{"formula": "InGaZnO4", "sg": "P2/m, No. 10", "case": "Ag_Ga, ordered cation arrangement, net magnetization 1 μB (q = +1), 0 μB (q = 0)", "xc": "DD-r²SCAN", "remark": "such values missed their lab check", "emission width at 0 K (electron capture at charge +1) [eV]": 0.44}
{"formula": "wurtzite GaN", "sg": "P63mc", "case": "N on Ga's site, net spin 1 μB at charge +3 and 0 μB at charge +2", "xc": "DD-r²SCAN", "remark": "such values missed their lab check", "emission width at 0 K (electron capture at charge +3) [eV]": 0.43}
{"formula": "diamond cubic Si", "sg": "Fd-3m", "case": "Ge on Si's site next to a vacancy of Si, net spin 0 μB at charge 0 and 1 μB at charge -1, in a metastable form at charge -1", "xc": "HSE", "remark": "the spin is unsure; such values missed their lab check", "emission width at 0 K (electron capture at charge 0) [eV]": 0.12, "emission width at 0 K (hole capture at charge -1) [eV]": 0.11}
{"formula": "monoclinic HfO2", "sg": "P21/c, No. 14", "case": "N_O, O site with 4 Hf ligands, mean bond length 2.20 Å, net spin moment 1 μB when the charge is 0 and 0 μB when it is -1, metastable geometry at charge 0", "xc": "DD-r²SCAN", "remark": "one charge is never the lowest (negative U); such values missed their lab check", "emission width at 0 K (electron capture at charge 0) [eV]": 0.55}
{"formula": "baddeleyite (ZrO2)", "case": "Mo_Zr, total spin moment of 0 μB in the +2 charge state and 1 μB in the +1 charge state", "xc": "HISS", "remark": "the host also self-traps holes; such values missed their lab check", "emission width at 0 K (hole capture at charge +1) [eV]": 0.55}
{"formula": "4H-SiC", "case": "Ca_Si, at a cubic (k) Si lattice site, total spin moment 1 μB in the -1 charge state and 0 μB in the -2 charge state", "xc": "HSE", "remark": "such values missed their lab check", "emission width at 0 K (electron capture at charge -1) [eV]": 0.40, "emission width at 0 K (hole capture at charge -2) [eV]": 0.34}
{"formula": "β-Si3N4", "case": "Hg_Si, total spin moment of 1 μB in the -3 charge state and 0 μB in the -4 charge state", "xc": "DD-r²SCAN", "remark": "it has rearranged away from the named sites; one charge is never the lowest (negative U); an unsure charge correction; such values missed their lab check", "emission width at 0 K (hole capture at charge -4) [eV]": 0.47}
{"formula": "β-Ga₂O₃", "sg": "C2/m", "case": "Tc at the Ga position, on Ga bonded to 6 O at 2.00 Å on average, magnetization 3 μB per cell at charge +1 and 2 μB per cell at charge 0", "xc": "HSE", "remark": "the host also self-traps holes; such values missed their lab check", "emission width at 0 K (hole capture at charge 0) [eV]": 0.53}
{"formula": "α-quartz SiO2", "case": "Ga_Si–H_i center, total magnetic moment 1 μB for q = -1 and 0 μB for q = -2, metastable configuration at q = -2", "xc": "HISS", "remark": "it has rearranged away from the named sites; one charge is never the lowest (negative U); the pair isn't bound at some charges; such values missed their lab check", "emission width at 0 K (hole capture at charge -2) [eV]": 0.65}
{"formula": "diamond-cubic Ge", "sg": "Fd-3m", "case": "interstitial C, net spin 1 μB at charge +1 and 0 μB at charge 0", "xc": "DD-r²SCAN", "remark": "the spin is unsure; such values missed their lab check", "emission width at 0 K (electron capture at charge +1) [eV]": 0.07}
{"formula": "zinc-blende Si0.5Ge0.5", "sg": "F-43m, No. 216", "case": "Cd_Si, atomically ordered alloy, net magnetization 2 μB/cell (q = 0), 1 μB/cell (q = -1)", "xc": "DD-r²SCAN", "remark": "the spin is unsure; such values missed their lab check", "emission width at 0 K (electron capture at charge 0) [eV]": 0.07, "emission width at 0 K (hole capture at charge -1) [eV]": 0.06}
{"formula": "sapphire (Al2O3)", "case": "V_O, total spin moment of 0 μB in the +2 charge state and 1 μB in the +1 charge state", "xc": "HSE", "remark": "such values missed their lab check", "emission width at 0 K (electron capture at charge +2) [eV]": 0.76, "emission width at 0 K (hole capture at charge +1) [eV]": 0.76}